Computed values

Cu2HgSiSTe2Se (Cm)
functional: PET-OMat-S (machine-learned potential)
enthalpy of formation: -0.20 eV/atom

Ga4AlPAs4 (R3m, no. 160)
functional: TM
remark: doubtful: it includes the strain energy of another functional's geometry
enthalpy of formation: -0.33 eV/atom

Ru2Ir3Ag (P4/mmm, no. 123)
functional: LDA
enthalpy of formation: 0.09 eV/atom

NbWSSe3 (P3m1, no. 156)
functional: r²SCAN+D3(BJ)
enthalpy of formation: -0.87 eV/atom

Ca2FeN2 (C2/m, no. 12)
functional: HSE06
remark: not the ground state; doubtful
enthalpy of formation: -0.68 eV/atom

AgAlSnTe4 (I-4, no. 82)
functional: LDA
enthalpy of formation: -0.23 eV/atom

FeSi2 (P42/mnm, no. 136)
functional: RPA@r²SCAN
enthalpy of formation: -0.02 eV/atom
experiment: FeSi2 (β-lebeauite, Cmce): formation enthalpy = -19.4 kcal/mol (298 K)

Sc6InYN8 (R3m, no. 160)
functional: SCAN
remark: doubtful: it includes the strain energy of another functional's geometry
enthalpy of formation: -1.88 eV/atom

AlBP2 (Pmn21)
functional: PBEsol
enthalpy of formation: -0.28 eV/atom

CdZn2SSe2 (I-4m2, no. 119)
functional: HSE06
enthalpy of formation: -0.83 eV/atom

Ti2NbMo3N6 (R3, no. 146)
functional: r²SCAN+SOC
enthalpy of formation: -1.03 eV/atom

Mo2N (Pmmn, no. 59)
functional: RPA@r²SCAN
enthalpy of formation: -0.30 eV/atom
experiment: Mo2N (phase not stated): formation enthalpy = -19.5 kcal/mol, or -0.282 eV/atom (298.15 K, combustion calorimetry)

Sn4SSeTe2 (Pm, no. 6)
functional: LDA
remark: doubtful: it includes the strain energy of another functional's geometry
enthalpy of formation: -0.33 eV/atom

Nb2NiAl3 (R-3m, no. 166)
functional: RPA@r²SCAN
enthalpy of formation: -0.50 eV/atom

ReGa (P213, no. 198)
functional: PBEsol
enthalpy of formation: 0.15 eV/atom

Cd2MnI2Cl4 (C2/m, no. 12)
functional: MS2
remark: doubtful: it includes the strain energy of another functional's geometry
enthalpy of formation: -1.01 eV/atom

Ba2FeAgO6 (Fm-3m, no. 225)
functional: PBEsol
remark: not the ground state
enthalpy of formation: -1.62 eV/atom

PbCd3TeSSe2 (Cm, no. 8)
functional: r²SCAN+rVV10
remark: doubtful: it includes the strain energy of another functional's geometry
enthalpy of formation: -0.59 eV/atom

HfAu4 (I4/m, no. 87)
functional: r2SCAN
enthalpy of formation: -0.42 eV/atom

Ca2BiSbO6 (R-3, no. 148)
functional: r²SCAN+D3(BJ)-ATM
enthalpy of formation: -2.26 eV/atom

AgAuS (P21/m, no. 11)
functional: HSE06+D3(BJ)
enthalpy of formation: -0.05 eV/atom

Ba2Rh4Ga2AsP (Amm2, no. 38)
functional: r²SCAN+D3(BJ)-ATM+SOC
enthalpy of formation: -0.92 eV/atom

Ba2CaMgN8 (C2, no. 5)
functional: PET-OMat-S (machine-learned potential)
enthalpy of formation: -0.37 eV/atom

Hf4ZnGeC2 (P-6m2, no. 187)
functional: PET-OMAD-S (machine-learned potential)
enthalpy of formation: -0.75 eV/atom

MgPd2Zn3 (P6/mmm, no. 191)
functional: PET-OMat-S (machine-learned potential)
enthalpy of formation: -0.44 eV/atom

Hg2Cd3S5 (R3m, no. 160)
functional: r²SCAN+D4
enthalpy of formation: -0.62 eV/atom

Ta2Ti2GeSi (P4mm, no. 99)
functional: PBEsol
enthalpy of formation: -0.56 eV/atom

BeHgZn2S4 (R3m)
functional: r2SCAN
enthalpy of formation: -0.79 eV/atom

Zr2Ta2Pt (I4/mmm)
functional: LDA
enthalpy of formation: -0.44 eV/atom

Ti2Rh (I4/mmm, no. 139)
functional: PET-OMat-S (machine-learned potential)
enthalpy of formation: -0.61 eV/atom

V3Mo3Al2C4 (P3m1, no. 156)
functional: PET-MAD-S 1.6 (machine-learned potential)
enthalpy of formation: -0.34 eV/atom

K2LiOCl (P4/mmm)
functional: PBEsol
enthalpy of formation: -1.62 eV/atom